Simulation summary

| Formula | Space group | System | Theory | Result | experiment |
|---|---|---|---|---|---|
| MgO (magnesia) | - | (110)-oriented film, about 10 Å thick | DFT (r2SCAN) | electron affinity 2.15 eV | - |
| CdSb (cadmium antimonide) | Pbca, No. 61 | (010)-oriented surface, 8.3 Å film | DFT (PBE) | ionization potential 4.46 eV | - |
| MnTe (manganese(II) telluride) | P-3m1, No. 164 | neutral Te self-interstitial, 36-atom cell, Mn-rich | MACE-MPA-0 (machine-learned potential) | formation energy 2.68 eV | - |
| Cs2ZrF6 | P-3m1 | - | DFT (LDA) | lattice constant a 6.187 Å; lattice constant c 4.767 Å; density 4.949 g/cm³; mean distance to the nearest neighbour 2.204 Å; shortest distance between two atoms 1.988 Å | a = 6.41, c = 5.01 Å (K2GeF6 type) |
| In2GaAlSb4 | Pmm2 | - | DFT (LDA) | formation energy -0.09 eV per atom | - |
| cubic strontium titanium oxide | Pm-3m, No. 221 | neutral Ti-on-Sr antisite defect, 40-atom cell | DFT (PBEsol) | net spin moment of the cell 1.983 μB; largest spin moment on one atom 1.412 μB | - |
| HgSO4 (mercuric sulfate) | Pmn2_1, No. 31 | In dopant on a Hg site, 12.5% In | DFT (PBEsol) | lattice constant a 6.649 Å; lattice constant b 4.798 Å; lattice constant c 4.847 Å; mean distance from the doped site to its 4 nearest neighbours 2.160 Å; change in volume per atom 0.331 % | - |
| MoAl5(10-10) surface | P6_322, No. 182 | 4.3 Å film | DFT (PBE) | work function 4.40 eV | - |